DFT results

| Compound | Space group | Case | Theory | Theoretical smallest direct gap [eV] | measured |
|---|---|---|---|---|---|
| CsCl-type CsBr | No. 221 | on the lattice of CsCl | GW (G₀W₀@PBE) | 6.781 | unstrained CsBr (Pm-3m): band gap 7.3 eV |